* short-circuited Rh(111)/ZrO2(001)/Rh(111) capacitor with a polar Pca2_1 film, monodomain ferroelectric 8 cation layers thick, fcc Rh strained to be commensurate with it, sharp interfaces, zero of polarization at cubic fluorite: r²SCAN+rVV10 (remark: this method missed its lab check; includes any change in the interface's bonding) Φn(P away from electrode) − Φn(P toward electrode) -0.67 eV, λ_eff -0.047 Å